Simulation summary

compound & symmetry & theory & mean interatomic distance between yttrium and its 18 nearest neighbouring atoms [Å] \\
\hline
LaYRu4Si4 & Cmmm & DFT (PBEsol) & 3.239 \\